First-principles data

Within r²SCAN, Ru incorporated on the Zr sublattice (Ru(Zr)) in monoclinic zirconia (in the q = -2 charge state) is found to have a Bader charge on a single Zr atom at 3.0 Å from the defect centre of 2.63 e, a q_Bader(Zr) averaged over 2 atoms 3.3 Å from the defect center of 2.64 e, a Bader charge on a single O atom at 3.4 Å from the defect centre of -1.31 e, a Bader charge on a single Zr atom at 3.4 Å from the defect centre of 2.65 e, a Bader charge on a single Zr atom at 3.6 Å from the defect centre of 2.66 e and a Bader charge on a single Zr atom at 3.7 Å from the defect centre of 2.64 e.